DFT results

formula; symmetry; theory; result; experiment
Zr2VN; Immm, #71; mBEEF; volume per atom 16.1 Å³/atom; -
AgAl3; Pmmm, #47; SCAN; volume per atom 16.3 Å³/atom; -
BeTe; P42/mnm, #136; r²SCAN; calculated smallest direct gap 2.585 eV; BeTe (F-43m): smallest direct gap = 4.1 eV (298 K)
PdAg; P-6m2, #187; GGA-PBEsol; "DOS within ~0.2 eV of EF 0.477 states/eV per atom; average electron speed at the Fermi level 6.835 10⁵ m/s; Drude plasma energy ħω_p averaged over directions 6.462 eV; ωp (basal plane) 6.713 eV; intraband plasma frequency ωp (E ∥ c) 5.926 eV; direction-averaged ρλ 8.646 10⁻¹⁶ Ω m²"; -